BrPPt (space group P3m1, No. 156), neutral antisite Pt on the Br sublattice (Pt(Br)), 27-atom cell by rev-vdW-DF2 -> density of states within about 0.4 eV of the Fermi energy 0.183 states/eV per atom
C2LaRu3 (space group P6/mmm, No. 191) by PBE -> density of states within about 0.4 eV of the Fermi energy 0.396 states/eV per atom
AsMg6Sn (space group Amm2, No. 38) by PBEsol -> density of states within about 0.4 eV of the Fermi energy 0.373 states/eV per atom
Co2MnNi (space group Pmm2, No. 25), neutral antisite Ni on the Co sublattice (Ni(Co)) (next to 6 Co, 4 Mn and 2 Ni), 32-atom cell by r2SCAN -> density of states within about 0.4 eV of the Fermi energy 0.791 states/eV per atom, spin polarization near the Fermi level -56.64 %, total spin moment m_s of the cell 60.46 Bohr magnetons, largest on-site spin moment 3.405 Bohr magnetons
RuNbO4 (space group F222) by PBE (remark: doubtful) -> density of states within about 0.4 eV of the Fermi energy 0.475 states/eV per atom, spin polarization near the Fermi level -16.09 %
AsCo3Mn3Sb2 (space group P-62m, No. 189) by LDA -> density of states within about 0.4 eV of the Fermi energy 0.881 states/eV per atom, spin polarization near the Fermi level -52.38 %, largest on-site spin moment 2.876 Bohr magnetons
Cu3Au-type HfRh3, Hf-site Ta (Ta(Hf)), 1 in 8 by r2SCAN -> density of states within about 0.4 eV of the Fermi energy 0.768 states/eV per atom
hcp aluminum(10-10) surface (space group P6_3/mmc, No. 194), 7.4 Å film by PBE -> density of states within about 0.4 eV of the Fermi energy 0.476 states/eV per atom
Mo4S3Te5 (space group Pm, No. 6) by PBE+D3(BJ) -> density of states within about 0.4 eV of the Fermi energy 0.380 states/eV per atom
CNTi2 (space group R-3m, No. 166) by LDA -> density of states within about 0.4 eV of the Fermi energy 0.322 states/eV per atom
silicon carbide(11-20) surface (space group P6_3/mmc, No. 194), 8.6 Å film by r2SCAN (remark: doubtful) -> density of states within about 0.4 eV of the Fermi energy 0.116 states/eV per atom
Ge4Si3Sn (space group R3m, No. 160) by GFN1-xTB (tight binding) -> density of states within about 0.4 eV of the Fermi energy 0.090 states/eV per atom
NbO8Ti2W (space group Cm, No. 8), neutral antisite W on the Ti sublattice (W(Ti)) (site 1 of 2), 36-atom cell by r2SCAN -> density of states within about 0.4 eV of the Fermi energy 0.250 states/eV per atom
CNNbTi (space group P-1, No. 2), neutral antisite Ti on the Nb sublattice (Ti(Nb)), 32-atom cell by vdW-DF-C09 -> density of states within about 0.4 eV of the Fermi energy 0.349 states/eV per atom
Ag5CuSn2 (space group Pmm2, No. 25), neutral Ag vacancy (V(Ag)) (site 1 of 3), 32-atom cell by PBE -> density of states within about 0.4 eV of the Fermi energy 0.278 states/eV per atom
HfAl (space group P4/mmm), Nb substituting for Hf, 25% Nb by PBE -> density of states within about 0.4 eV of the Fermi energy 0.647 states/eV per atom